Computed values

Task: estimate the SCAN+rVV10 result for SSe8Sr10Te (#65) (remark: doubtful: it includes the strain energy of another functional's geometry).
Answer: enthalpy of mixing ΔH_mix from the I4/mmm end members Sr5SSe4 and Sr5TeSe4 4.845 meV/atom